| formula | space group | case | theory | Al-N bond length (most elongated bond of this type) under a shear strain of 17.5% [Å] | Al-N bond length (most elongated bond of this type) under a shear strain of 21% [Å] | Al-N bond length (most elongated bond of this type) under a shear strain of 22.3% [Å] | Al-N bond length (most elongated bond of this type) under a shear strain of 24.5% [Å] | Al-N bond length (most elongated bond of this type) under a shear strain of 28% [Å] |
|---|---|---|---|---|---|---|---|---|
| AlN | P63mc, No. 186 | ordered alloy with Sc substituting for 1 of 6 Al atoms, wurtzite phase, neutral Al5ScN6 cell with P31m symmetry, sheared on the (10-10) plane in the [-12-10] direction, all other stresses relaxed to zero | r²SCAN | 1.916 | 1.926 | 1.930 | 1.935 | 1.941 |